DFT results

We ran HSE on BaEu2Cu6Al3 (#12) ((010) in-plane biaxial strain of +1.2%) and found that its density of states within about 0.4 eV of the Fermi level is 0.424 states/eV per atom, its spin polarisation near the Fermi level is -0.24 % and its largest spin moment on one atom is 6.969 μB.

We ran HSE on tungsten silicide (#62) ((001) in-plane biaxial strain of -1.6%) and found that its density of states within about 0.4 eV of the Fermi level is 0.070 states/eV per atom, its energy relative to the unstrained cell is 11.21 meV/atom and its mean in-plane stress, positive in tension is -8.217 GPa.

When Ni2Pd4Cu3Sn3 (P3m1) (on the lattice of Ni2Ag4Cu3Sn3) is calculated with GGA-PBEsol, the density of states within about 0.4 eV of the Fermi level is 0.554 states/eV per atom.

We ran BEEF-vdW on CoNiCl6 (#162) (remark: doubtful: the average over energy may be far from the value at the Fermi level itself, and can even change the other way) and found that its density of states within about 0.4 eV of the Fermi level is 0.492 states/eV per atom.

We ran DFT-LDA on CrCo3Sb4 (P-3m1) (spins parallel) and found that its density of states within about 0.4 eV of the Fermi level is 0.712 states/eV per atom, its spin polarisation near the Fermi level is 3.06 % and its largest spin moment on one atom is 2.539 μB.

We ran r²SCAN on Pd2In (#62) and found that its density of states within about 0.4 eV of the Fermi level is 0.385 states/eV per atom.

When Pb2SbTe2Se (#6) is calculated with MN15-L, the density of states within about 0.4 eV of the Fermi level is 0.261 states/eV per atom.

We ran rev-vdW-DF2 on Ti2Re2S7Te (#6) (constrained to the W2Re2S7Te lattice) and found that its density of states within about 0.4 eV of the Fermi level is 0.356 states/eV per atom.

We ran GGA-PBEsol on CuInSn (#131) and found that its density of states within about 0.4 eV of the Fermi level is 0.334 states/eV per atom.

We ran SCAN+rVV10 on Ti8CoPd3 (#123) and found that its density of states within about 0.4 eV of the Fermi level is 0.689 states/eV per atom, its spin polarisation near the Fermi level is 2.25 % and its largest spin moment on one atom is 1.252 μB.

We ran PBEsol+SOC on TiCoNiAl (#129) and found that its density of states within about 0.4 eV of the Fermi level is 0.805 states/eV per atom and its energy relative to the F-43m order is 71.93 meV/atom.

When SnMo3Se2Te6 (#156) is calculated with rev-vdW-DF2, the density of states within about 0.4 eV of the Fermi level is 0.260 states/eV per atom.

When Fe11Si (#65) is calculated with r²SCAN, the density of states within about 0.4 eV of the Fermi level is 0.589 states/eV per atom, the spin polarisation near the Fermi level is -42.04 % and the largest spin moment on one atom is 2.721 μB.

We ran vdW-DF-C09 on L10 PdAu (remark: doubtful) and found that its density of states within about 0.4 eV of the Fermi level is 0.928 states/eV per atom.

When TiWO4 (#12) (constrained to the TiVO4 lattice) is calculated with r²SCAN, the density of states within about 0.4 eV of the Fermi level is 0.391 states/eV per atom.

When MgYPd4SnPb (#12) is calculated with r²SCAN, the density of states within about 0.4 eV of the Fermi level is 0.403 states/eV per atom.

We ran rVV10 on MnTaMoIr (#215) and found that its density of states within about 0.4 eV of the Fermi level is 0.808 states/eV per atom, its spin polarisation near the Fermi level is 53.11 %, its shear modulus (Hill average) is 85.25 GPa, its Young's modulus (Hill average) is 226.6 GPa, its highest zone-centre vibration of the computed cell is 244.6 cm⁻¹ and its largest spin moment on one atom is 2.957 μB.

When Bi2PTe3 (#8) is calculated with r²SCAN+D3(BJ), the density of states within about 0.4 eV of the Fermi level is 0.135 states/eV per atom.

We ran GGA-PBEsol on ZnMoF6 (#123) (P4/mmm configuration, 33% heteroatomic pairs) and found that its density of states within about 0.4 eV of the Fermi level is 0.353 states/eV per atom, its spin polarisation near the Fermi level is 54.45 %, its largest spin moment on one atom is 1.417 μB and its energy relative to the Fm-3m order is 147.0 meV/atom.

When HfTiZr2Ta4Ge4 (#99) is calculated with r²SCAN, the density of states within about 0.4 eV of the Fermi level is 0.487 states/eV per atom.

We ran r²SCAN+D3(BJ) on In3B5N6As2 (#25) (remark: doubtful: it relaxed to a cell whose proportions differ from the given one's by over 8%) and found that its density of states within about 0.4 eV of the Fermi level is 0.277 states/eV per atom.

We ran vdW-DF2 on PdSn3P4 (#38) and found that its density of states within about 0.4 eV of the Fermi level is 0.283 states/eV per atom.

We ran r²SCAN on cobalt metaborate (#15) (AFM ↑↓↑↓) and found that its density of states within about 0.4 eV of the Fermi level is 0.397 states/eV per atom, its largest spin moment on one atom is 2.587 μB and its energy relative to the parallel start is 447.8 meV per Co atom.

We ran r²SCAN on La6TaO12 (R-3) and found that its density of states within about 0.4 eV of the Fermi level is 0.861 states/eV per atom.